When NiTlSe (No. 12) is calculated with DFT (PBEsol), the lowest optical phonon at the zone centre (negative if imaginary) is 51.65 cm⁻¹.
When Y2H2BrI3 (No. 187) (P3m1 configuration, 15% heteroatomic pairs) is calculated with CAM-B3LYP (remark: doubtful: it includes the strain energy of another functional's geometry), the energy relative to the P3m1 order with 20% unlike pairs is 0.603 meV/atom.